First-principles data

gaseous SiH3I, name: iodosilane
functional: G0W0@ωB97X-D3(BJ)//ωB97X-D3(BJ)
remark: not checked against measurements
binding energy of occupied level 5, counted from the highest, with levels of like energy grouped: 21.5 eV